Calculated properties

Crystal & Space group & Method & Volume per atom [Å3/atom] \\
\hline
Hg2Cd2SeTeS2 & Cm & SevenNet-0+D3(BJ) (machine-learned potential) & 29 \\
Cu2MnGeTe4 & Fmm2 & DFT (PBEsol) & 27 \\